Compound	Symmetry	System	expt.	Method	Remark	Result
1T-ZrSe2	P-3m1	-	band gap 1.2 eV	GFN1-xTB (tight binding)	doubtful: it relaxed to a cell whose proportions differ from the given one's by over 8%	theoretical band gap 0.02 eV
La2YLuO6	P3m1	-	-	SevenNet-l3i5 (machine-learned potential)	-	volume 15.0 Å³/atom
ordered In0.125Ga0.125Al0.75N	Pm	-1.2% strain applied along the [010] axis	-	HSE06@PBE	-	theoretical band gap 3.72 eV
InBP2	R3m	-3.6% biaxial strain in the (0001) plane, other dimensions held	-	PBE	-	theoretical band gap 0.00 eV
MoSiC2	P3m1	-	-	PET-OMat-S (machine-learned potential)	-	volume 11.6 Å³/atom
Pb2FeTaO6	P4/mmm	same cell size and shape as Ba2FeTaO6	-	PBE	-	net moment 0.43 μB/atom
Mn2Fe2PdNi3	P4mm	+1.5% strain applied along the [001] axis	-	PBEsol	-	mean transverse strain -0.719 %
Sb2Te3	-	2D form, isotropic in-plane strain of -1.5%	-	HSE06	-	theoretical band gap 1.04 eV
TaMoS4	P-6m2	biaxial ε_∥ = -1%, (0001) plane	-	PBE+D3(BJ)	-	strain normal to the (0001) plane 0.263 %
ordered Cd0.75Hg0.25Te	P-43m	biaxial ε_∥ = -1%, (001) plane	-	PET-OMat-S+D3(BJ) (machine-learned potential)	-	volume 34.7 Å³/atom
NaNdO2	I41/amd	-	-	PBE	-	net moment 0.75 μB/atom
Na3SbS4	I-43m	+4.5% shear strain between [001] and [110]	-	PBEsol	doubtful	longest distance from Na to its first shell of neighbours 2.969 Å